DFT results

According to DFT-PBE, the (100) surface of BiCuSeO (space group P4/nmm) (5.9 Å film) has an electron work function of 3.99 eV.
According to AM05, the (010) surface of Cu2NiSn (space group P21/m) (8.6 Å film) has an electron work function of 4.50 eV.